Simulation summary

When AuPd4Sc5 in P4/mmm, #123 is calculated with DFT (PBEsol), the DOS near E_F (about ±0.4 eV) is 0.753 states/eV per atom.
When the (001) surface of BiGaO3 in P21/c (11.3 Å film) is calculated with mBEEF (remark: doubtful: it includes the strain energy of another functional's geometry), the specific surface energy is 0.4 J m-2.